At the HSE06@PBE level, rutile GeO2 [P42/mnm] shows a theoretical minimum direct band gap of 3.624 eV. In experiments on GeO2 (P42/mnm), the band gap is 4.68 eV (rutile).
At the PBEsol level, La substituting for Gd in GdCo5 [P6/mmm] (1 in 6) (remark: not the ground state) shows a substitution energy E_sub of 0.4 eV.
At the PBE level, Rb incorporated on the Cs sublattice (Rb_{Cs}) in hexagonal cesium magnesium trichloride [P6_3/mmc] (1 in 6) shows an a of 7.409 Å, a cell length c of 6.254 Å, a ⟨d⟩ from the doped site to its 12 NNs of 3.775 Å and a ΔV/V (per-atom volumes) of -1.091 %.
According to PBE, the MnSb4 (110) surface [C2/m] (11.8 Å film) has a mean nearest-neighbor separation of 2.676 Å, a slab thickness between the outermost nuclei of 11.24 Å and a minimum atomic pair distance r_min of 2.610 Å.
According to PBEsol, a neutral Ga-on-P antisite in InGaP2 [R-3m] (28-atom cell) has a density of electronic states g(E) within roughly 0.4 eV on either side of the Fermi level of 0.334 states/eV per atom.
According to PBEsol, Cu substituting for Zn in ZnWO4 [P2/c] (1 in 4) (remark: doubtful: it includes the strain energy of another functional's geometry) has a substitution energy E_sub of 2.4 eV.
At the PBE level, As incorporated on the S sublattice (As_{S}) (site 1 of 4) in Cd3Zn3S4Se2 [P3m1] (1 in 12) shows an a of 4.079 Å, a cell length c of 20.30 Å, a ⟨d⟩ from the doped site to its 4 NNs of 2.544 Å and a ΔV/V (per-atom volumes) of 0.670 %.
At the PBEsol level, the In2Al2S5O (100) surface [C2] (13.6 Å film) shows a valence band maximum below the vacuum level of 5.7 eV.